DFT results

| formula | symmetry | method | near-Fermi-level density of states (DOS, window half-width ≈ 0.2 eV) [states/eV per atom] |
|---|---|---|---|
| WNi3Zn2 | P4/mmm | PBEsol | 0.558 |